Simulation summary

compound & system & theory & remark & result \\
\hline
Sb substituting for one Al atom at a depth of 5.8 Å in Al-terminated RuAl(100) & - & rev-vdW-DF2 & this method missed its lab check on pure metals & substitution energy (Sb taken from gaseous SbH3 minus 3/2 H2, Al returned to solid Al) -0.38 eV \\
Ta-for-W substitution in amorphous WSi$_{2}$ & averaged over sites & r²SCAN & not checked against measurements; a learned potential made the glass & substitution energy (against bulk Ta and bulk W) -0.44 eV \\
substitutional Ag at a top-layer Si site of the Si-terminated C54-TiSi$_{2}$(111) surface & lattice constants ordered a < b < c, silver displaced from the site upon relaxation & BEEF-vdW on rescaled rev-vdW-DF2 geometries & the same calculation in rev-vdW-DF2 missed its lab check on pure metals; the clean surface is partly reconstructed & substitution energy (Ag taken from solid Ag, Si returned to solid Si) 0.58 eV; segregation energy (from the like site 4.4 Å deep, negative if this site is favored) -1.58 eV \\
N substituting for one Ni atom at a depth of 0.3 Å in Ni/Si-terminated NiSi(111) & b < a < c setting, N relaxes off-site & RPBE on rescaled rev-vdW-DF2 geometries & the same calculation in rev-vdW-DF2 missed its lab check on pure metals & substitution energy (N taken from gaseous NH3 minus 3/2 H2, Ni returned to ferromagnetic solid Ni) 1.46 eV; segregation energy (from the like site 4.0 Å deep, negative if this site is favored) -1.38 eV \\
N in place of one Ti atom 2.2 Å below the TiN(100) surface & structural relaxation displaces nitrogen from the site & RPBE on rescaled rev-vdW-DF2 geometries & the same calculation in rev-vdW-DF2 missed its lab check on pure metals & substitution energy (N taken from gaseous NH3 minus 3/2 H2, Ti returned to solid Ti) 5.00 eV \\
substitutional F at a lattice site 0.7 Å below the stepped Rh(211) surface & structural relaxation displaces fluorine from the site & BEEF-vdW on rescaled rev-vdW-DF2 geometries & the same calculation in rev-vdW-DF2 missed its lab check on pure metals; metastable, as the impurity lies lower away from the site & substitution energy (F taken from gaseous HF minus ½ H2, Rh returned to solid Rh) 1.15 eV; segregation energy (from the like site 4.5 Å deep, negative if this site is favored) -2.35 eV \\
V atom occupying an Ru site in amorphous Ru$_{50}$Ta$_{50}$ & averaged over sites & r²SCAN & not checked against measurements; a learned potential made the glass; only 2 sites gave a value & substitution energy (against bulk V and bulk Ru) 0.16 eV \\
one Ga atom replacing one Al atom 4.7 Å under the Al-terminated (001) face of theta-phase CuAl$_{2}$ & - & r²SCAN+rVV10 on rescaled rev-vdW-DF2 geometries & the same calculation in rev-vdW-DF2 missed its lab check on pure metals & substitution energy (Ga taken from gaseous GaH3 minus 3/2 H2, Al returned to solid Al) -1.31 eV \\
single ruthenium solute atom on a substitutional site 0.7 Å below the (111) surface of molybdenum & - & r²SCAN+rVV10 on rescaled rev-vdW-DF2 geometries & the same calculation in rev-vdW-DF2 missed its lab check on pure metals & substitution energy (Ru taken from solid Ru, Mo returned to solid Mo) 0.06 eV; segregation energy (from the like site 5.2 Å deep, negative if this site is favored) -0.51 eV \\
one Hf atom filling a single Ni vacancy 4.2 Å beneath the Al/Ni-terminated (110) facet of NiAl & - & r²SCAN+rVV10 on rescaled rev-vdW-DF2 geometries & the same calculation in rev-vdW-DF2 missed its lab check on pure metals & substitution energy (Hf taken from solid Hf, Ni returned to ferromagnetic solid Ni) 2.71 eV \\
Ru in place of one Cu atom 1.2 Å below the Cu(110) surface & - & BEEF-vdW on rescaled rev-vdW-DF2 geometries & the same calculation in rev-vdW-DF2 missed its lab check on pure metals & substitution energy (Ru taken from solid Ru, Cu returned to solid Cu) 1.03 eV; segregation energy (from the like site 3.7 Å deep, negative if this site is favored) 0.17 eV \\
one Sn atom filling a single Si vacancy 1.9 Å beneath the Co/Si-terminated (110) facet of CoSi$_{2}$ & - & rev-vdW-DF2 & this method missed its lab check on pure metals & substitution energy (Sn taken from solid α-Sn, Si returned to solid Si) 1.55 eV; segregation energy (from the like site 3.8 Å deep, negative if this site is favored) -0.07 eV \\
Ta in place of one Ru atom 0.8 Å below the stepped Ru(10-15) surface & - & rev-vdW-DF2 & this method missed its lab check on pure metals & substitution energy (Ta taken from solid Ta, Ru returned to solid Ru) -1.13 eV; segregation energy (from the like site 3.9 Å deep, negative if this site is favored) -0.26 eV \\
O in place of one Mo atom 2.3 Å below the Mo/Si-terminated tetragonal MoSi2(110) surface & O relaxes off the site & rev-vdW-DF2 & this method missed its lab check on pure metals & substitution energy (O taken from gaseous H2O minus H2, Mo returned to solid Mo) 3.40 eV; segregation energy (from the like site 4.6 Å deep, negative if this site is favored) -0.31 eV \\
single scandium solute atom on a substitutional site 2.2 Å below the (111) surface of iridium & - & BEEF-vdW on rescaled rev-vdW-DF2 geometries & the same calculation in rev-vdW-DF2 missed its lab check on pure metals & substitution energy (Sc taken from solid Sc, Ir returned to solid Ir) -2.71 eV; segregation energy (from the like site 4.4 Å deep, negative if this site is favored) -0.64 eV \\
Al-terminated Al$_{3}$Ti(110) with one Ti atom 1.3 Å below the surface replaced by Ru & - & RPBE on rescaled rev-vdW-DF2 geometries & the same calculation in rev-vdW-DF2 missed its lab check on pure metals & substitution energy (Ru taken from solid Ru, Ti returned to solid Ti) -0.17 eV; segregation energy (from the like site 4.0 Å deep, negative if this site is favored) 0.01 eV \\
Si-terminated Mo$_{3}$Si(110) with one Mo atom 4.1 Å below the surface replaced by Pt & - & rev-vdW-DF2 & this method missed its lab check on pure metals & substitution energy (Pt taken from solid Pt, Mo returned to solid Mo) 1.08 eV \\
As in place of one Ti atom 1.3 Å below the Al-terminated γ-TiAl(110) surface & indices of the four-atom cell & RPBE on rescaled rev-vdW-DF2 geometries & the same calculation in rev-vdW-DF2 missed its lab check on pure metals & substitution energy (As taken from gaseous AsH3 minus 3/2 H2, Ti returned to solid Ti) -0.66 eV; segregation energy (from the like site 4.2 Å deep, negative if this site is favored) -0.44 eV \\
Ni(111) (FM state) with F on one Ni site 2.0 Å deep & - & r²SCAN+rVV10 on rescaled rev-vdW-DF2 geometries & the same calculation in rev-vdW-DF2 missed its lab check on pure metals & substitution energy (F taken from gaseous HF minus ½ H2, Ni returned to ferromagnetic solid Ni) 2.74 eV; segregation energy (from the like site 4.0 Å deep, negative if this site is favored) -0.32 eV \\
P substituting for one Si atom at a depth of 5.1 Å in Si/Ti-terminated Ti$_{5}$Si$_{3}$(0001) & - & rev-vdW-DF2 & this method missed its lab check on pure metals & substitution energy (P taken from gaseous PH3 minus 3/2 H2, Si returned to solid Si) -1.35 eV \\
single indium solute atom on a substitutional site 2.2 Å below the (110) surface of tantalum & - & r²SCAN+rVV10 on rescaled rev-vdW-DF2 geometries & the same calculation in rev-vdW-DF2 missed its lab check on pure metals & substitution energy (In taken from gaseous InH3 minus 3/2 H2, Ta returned to solid Ta) -1.51 eV; segregation energy (from the like site 4.6 Å deep, negative if this site is favored) 0.57 eV \\
Ta in place of one Ti atom in the top plane of the Ti(0001) surface & - & r²SCAN+rVV10 on rescaled rev-vdW-DF2 geometries & the same calculation in rev-vdW-DF2 missed its lab check on pure metals; magnetic, but relaxed without spin & substitution energy (Ta taken from solid Ta, Ti returned to solid Ti) 0.41 eV \\
Al in place of one Ta atom 4.0 Å below the Al-terminated Al3Ta(110) surface & - & BEEF-vdW on rescaled rev-vdW-DF2 geometries & the same calculation in rev-vdW-DF2 missed its lab check on pure metals & substitution energy (Al taken from solid Al, Ta returned to solid Ta) 1.98 eV \\
Sc-terminated ScSi(010) with one Si atom 2.1 Å below the surface replaced by W & axes c < a < b, W relaxes off the site & rev-vdW-DF2 & this method missed its lab check on pure metals; a host atom moved far off its site & substitution energy (W taken from solid W, Si returned to solid Si) 3.24 eV \\
Sb in place of one Si atom 5.3 Å below the Si-terminated ZrSi2(021) surface & axes c < a < b & RPBE on rescaled rev-vdW-DF2 geometries & the same calculation in rev-vdW-DF2 missed its lab check on pure metals & substitution energy (Sb taken from gaseous SbH3 minus 3/2 H2, Si returned to solid Si) -0.43 eV \\
Si-terminated TaSi$_{2}$(10$\bar{1}$2) with one Ta atom 0.8 Å below the surface replaced by P & structural relaxation displaces phosphorus from the site & r²SCAN+rVV10 on rescaled rev-vdW-DF2 geometries & the same calculation in rev-vdW-DF2 missed its lab check on pure metals & substitution energy (P taken from gaseous PH3 minus 3/2 H2, Ta returned to solid Ta) 1.76 eV \\
Ti in place of one Si atom in the top plane of the Co/Si-terminated CoSi(100) surface & - & r²SCAN+rVV10 on rescaled rev-vdW-DF2 geometries & the same calculation in rev-vdW-DF2 missed its lab check on pure metals; the slab may have a lower magnetic state; the clean slab may be magnetic & substitution energy (Ti taken from solid Ti, Si returned to solid Si) 0.20 eV \\
one Sn atom filling a single Co vacancy 2.1 Å beneath the Al/Co-terminated (110) facet of CoAl & - & rev-vdW-DF2 & this method missed its lab check on pure metals; metastable, as a structure with a displaced host atom lies over 1 eV lower & substitution energy (Sn taken from solid α-Sn, Co returned to ferromagnetic solid Co) 2.71 eV; segregation energy (from the like site 4.1 Å deep, negative if this site is favored) -1.28 eV \\
Al on W's site in amorphous W39Si23N38 & mean over sites & r²SCAN & not checked against measurements; a learned potential made the glass & substitution energy (against bulk Al and bulk W) -0.47 eV \\
Si-on-Ir antisite defect 3.5 Å under the Si-terminated (011) face of IrSi & indexed with b < a < c & BEEF-vdW on rescaled rev-vdW-DF2 geometries & the same calculation in rev-vdW-DF2 missed its lab check on pure metals; a whole plane shifted sideways, so it may depend on the slab's size & substitution energy (Si taken from solid Si, Ir returned to solid Ir) 1.54 eV \\
S in place of one Nb atom 2.2 Å below the Nb(110) surface & - & rev-vdW-DF2 & this method missed its lab check on pure metals; a whole plane shifted sideways, so it may depend on the slab's size & substitution energy (S taken from gaseous H2S minus H2, Nb returned to solid Nb) -0.52 eV; segregation energy (from the like site 4.6 Å deep, negative if this site is favored) 0.14 eV \\
one W atom filling a single Rh vacancy 0.2 Å beneath the Al/Rh-terminated (110) facet of RhAl & - & BEEF-vdW on rescaled rev-vdW-DF2 geometries & the same calculation in rev-vdW-DF2 missed its lab check on pure metals & substitution energy (W taken from solid W, Rh returned to solid Rh) 3.62 eV; segregation energy (from the like site 4.3 Å deep, negative if this site is favored) 0.24 eV \\